low-density a-InGaZnO4 (ρ = 5.53 g/cm³), O atom (bonded to 1 In and 2 Ga; 3.05 Å from the defect) at an O vacancy holding two H (charge 0; as two H on metals; the missing O was bonded to 1 In and 2 Ga; nearest metals Ga at 1.6 Å, In at 2.2 Å, Ga at 2.5 Å, Zn at 2.9 Å and Ga at 3.6 Å)
functional: HSE06 on r2SCAN geometries
remark: such values missed their lab check; a learned potential made the glass
quadrupole coupling C_Q of ¹⁷O: 3.54 MHz